DFT results

VNbO5(010) (space group P2_1/m, monoclinic) (3.7 Å thick layer) was studied in HSE06 hybrid DFT, where its E_vac − E_CBM equals 4.20 eV.